Computed values

Formula & Symmetry & Theory & Result \\
\hline
TmAgSe2 & P212121 & r²SCAN & mean Ag Bader volume 21.4 Å³; mean Tm Bader volume 15.1 Å³; mean Se Bader volume 30.0 Å³ \\
V2Co3B2 & Cmmm & r²SCAN & 3d-projected electron count per V site in the occupied bands 3.9; occupied V 3d band centre relative to EF -2.73 eV; 3d-projected electron count per Co site in the occupied bands 7.7; occupied Co 3d band centre relative to EF -2.85 eV; 2p-projected electron count per B site in the occupied bands 2.7; occupied B 2p band centre relative to EF -5.00 eV \\
Cs3CeBi2S6 & C2/m & HSE06 & theoretical smallest direct band-gap energy Eg,dir 2.84 eV \\
Ba6Po5Se & C2/m & r2SCAN+rVV10 & mean Ba Bader volume 30.3 Å³; mean Po Bader volume 59.6 Å³; mean Se Bader volume 48.0 Å³ \\
Ba2CoTeO6 & C2/m & r2SCAN+U & magnetization M 0.00 μ_B/atom \\
MnTi2S6 & P-3m1 & r2SCAN+rVV10 & valence band edge splitting ΔEv between spin channels 0.01 eV; energy separation between the spin-up and spin-down conduction band minima 0.00 eV \\
La4Ni2Ag & Cmcm & r²SCAN & La 5d contribution to N(EF) in states per eV per La atom 0.95; La 4f contribution to N(EF) in states per eV per La atom 0.095; Ni 3d contribution to N(EF) in states per eV per Ni atom 0.17; Ag 4d contribution to N(EF) in states per eV per Ag atom 0.034 \\
La3Mg11 & Immm & r²SCAN & magnetization 0.048 T; spin polarization at the Fermi level 2 % \\